DFT results

orthorhombic SrBi2Nb2O9 was studied in revPBE, where its highest Γ-point phonon frequency including LO-TO splitting equals 831 1/cm.